{"compound": "non-crystalline In–Ga–Zn oxide with [In]:[Ga]:[Zn] = 3:1:2", "system": "O atom (neighbours Zn at 1.93 Å (which has 5 O), In at 2.10 Å (6 O), In at 2.16 Å (5 O), In at 2.21 Å (5 O)), pristine, quenched model 3, 1 eV broadening, energies calibrated against the measured ZnO peak", "method": "r2SCAN with a full core hole", "remark": "not checked against measurements; a learned potential made the glass", "absolute height of the 1st of 4 peaks in the oxygen K-edge absorption spectrum [Mb]": 0.98, "cross section at the 2nd of 4 maxima in the O K-edge NEXAFS [Mb]": 0.81, "O K-edge XAS peak height (absolute cross section, 3rd of 4 peaks) [Mb]": 0.62, "O K-edge absorption cross section at the 4th of 4 peaks [Mb]": 0.49}
{"compound": "Al(CH3CH(CH2)CH3)2(EtCp) adsorbed on Al-terminated RuAl(100)", "method": "rev-vdW-DF2", "ΔZPVE on adsorption [eV]": -0.09, "net Bader charge of the adsorbate [e]": -1.76, "ΔWF on adsorption, 1.61 nm² per adsorbate [eV]": -0.04, "highest harmonic vibrational frequency of the adsorbate [cm^-1]": 3049}
{"compound": "amorphous SiBCN containing 8 atomic percent hydrogen (modeled as Si28B24N54C8H10)", "system": "reaction Si-C + NH3 → Si-NH2 + H-C of one molecule with one Si-C bond, post-reaction structure, single representative site, starting from Si-C length 1.82 Å, attacked Si coordination 3 N + 1 C, leaving C coordination 2 B + 2 Si, angles at C of 104, 111 and 119 deg to the bond", "method": "r2SCAN+rVV10", "remark": "the glass is a bond-switching model; other bonds change too", "Bader charge on the attacked Si atom [e]": 3.11, "leaving C Bader charge [e]": -2.10, "Bader charge on the N atom of the molecule [e]": -1.66, "Bader charge of the transferred hydrogen [e]": 0.04}
{"compound": "silicon (Si)", "system": "point defect B_i, charge 0, spin 1/2, about Cs symmetry, nucleus: Si with 4 Si at 2.33 to 2.36 Å, 3.26 Å from the atom with the most spin", "method": "HSE06 hybrid DFT", "remark": "this charge is never the stable one; the isotropic part lacks core polarization", "isotropic part of the ²⁹Si hyperfine tensor [MHz]": -77.6, "anisotropic part b of the silicon-29 hyperfine interaction (where A∥ = a + 2b) [MHz]": -17.7}
{"compound": "single cobalt adatom on cobalt (0001) with magnesium on a quarter of the top-layer lattice sites", "method": "transition-state theory on r2SCAN+rVV10 with RPBE's prefactor", "remark": "not checked against measurements; the added element's arrangement is assumed", "k_hop per path along the easiest direction (T = 25 °C) [s⁻¹]": 3.6e-05, "k_hop per path along the easiest direction (T = 100 °C) [s⁻¹]": 0.10, "k_hop per path along the easiest direction (T = 250 °C) [s⁻¹]": 910, "k_hop per path along the easiest direction (T = 400 °C) [s⁻¹]": 140000}
{"compound": "La2Ni2Zn", "space_group": "Immm, no. 71", "system": "r²SCAN geometry, a < b < c setting", "method": "LAK + Boltzmann transport with a constant relaxation time", "remark": "the same calculation in r2SCAN missed its lab check on Hall coefficients for a constant mean free path; a component's sign depends on the scattering that is assumed", "295 K ordinary Hall coeff. (low field, B along a, − for electrons, + for holes) [×10⁻¹⁰ m³/C]": 4.08, "ordinary low-field Hall coefficient RH for B ∥ b at 295 K (negative for electrons) [×10⁻¹⁰ m³/C]": 5.49, "initial slope dρ_H/dB of the ordinary Hall resistivity at 295 K for B ∥ c (negative if electron-like) [×10⁻¹⁰ m³/C]": 6.62, "ordinary RH at 295 K (low-field limit, directional average, negative if electron-like) [×10⁻¹⁰ m³/C]": 5.40}
{"compound": "inward migration of O at the Si-terminated t-MoSi2(112) surface", "system": "θ_O = 4.8 nm⁻² (4 atoms/cell), least-bound adatom, IS: lowest on-surface minimum, FS: lowest subsurface minimum at depth ≤ 2.15 Å, rest of the adlayer still adsorbed", "method": "rev-vdW-DF2", "remark": "not checked against measurements; a lower route may have been missed", "overall activation barrier Ea (not ZPE-corrected) [eV]": 2.53, "zero-point vibrational energy (ZPVE) correction to the barrier height [eV]": -0.02, "pre-exponential factor at 300 °C [s⁻¹]": 6.4e+12}
{"compound": "a-InGaZnO4 (cooling rate 3 K/ps)", "system": "O atom (of a hydroxyl; neighbours Zn at 2.13 Å (which has 4 O), In at 2.20 Å (6 O), In at 2.20 Å (5 O); H at 0.980 Å; 0.98 Å from the defect) at an O vacancy holding two H (charge +2; as one H on metal and a hydroxyl; the missing O was bonded to 2 In and 1 Ga; nearest metals Ga at 1.9 Å, In at 2.0 Å, In at 2.3 Å, Ga at 3.3 Å and Zn at 3.6 Å)", "method": "HSE06 on r2SCAN geometries", "remark": "such values missed their lab check; a learned potential made the glass", "¹⁷O quadrupolar coupling constant C_Q [MHz]": -5.61, "asymmetry ηQ of the quadrupole coupling tensor": 0.53}
{"compound": "NH2/NH-terminated amorphous Si3N4 (4.3 NH2/nm², 4.3 NH/nm²)", "system": "reaction [C2H3O2]* + Mo(NtBu)2(NMe2)2 → NMe2* + [C2H3O2]Mo(NtBu)2(NMe2) (Mo(NtBu)2(NMe2)2 = bis(tert-butylimido)bis(dimethylamido)molybdenum) at a full inhibitor layer of acetic acid (bound by AcOH + NH2* → C2H3O2* + NH3; 4.3 per nm²), less one molecule per cell,, lateral cell area: 1.16 nm²", "method": "rev-vdW-DF2//r2SCAN+rVV10", "remark": "not checked against measurements; its edge-sharing tetrahedra may be unusually reactive; one patch of a glass that a learned potential made; the slab has a lower form", "reaction energy from the separated reactants to the adsorbed products [eV]": -0.92, "ΔE_rxn (separated reactants → separated products) [eV]": -0.31}
{"compound": "gallium arsenide (GaAs)", "space_group": "F-43m, no. 216", "system": "equitriaxial tensile stress state", "method": "HSE06 on r2SCAN geometries", "remark": "on a coarse k-mesh that may miss the band edges", "band gap at the r2SCAN maximum stress [eV]": 0.00}
{"compound": "gas-phase reaction HF + cyclo[OSiH2OSiH2] → HOSiH2OSiH2F", "system": "second reactant: a molecular model of a siloxane ring of two Si; surface modeled: silica", "method": "ωB97X-D3(BJ)", "H–F distance in the product (broken bond) [Å]": 2.79, "H–F Mayer bond order in the product (broken bond)": 0.00, "d(H–O) of the new bond in the product [Å]": 0.96, "Mayer bond order of the new H-O bond in the product": 0.94, "d(Si–F) of the new bond in the product [Å]": 1.61, "Mayer bond order of the new Si-F bond in the product": 1.06}
{"compound": "rutile tin dioxide", "space_group": "P42/mnm, no. 136", "system": "point defect N_O, defect charge of -1", "method": "DFT (PBEsol)", "interatomic separation r(N-Sn) for the 3 Sn atoms closest to N [Å]": 2.02, "N–Sn bond-stretching stiffness for each of the 3 Sn atoms closest to N [eV/Å²]": 13.3, "nearest-neighbor N–O distance [Å]": 2.67, "spring constant for stretching between nitrogen and the closest oxygen atom [eV/Å²]": 4.4}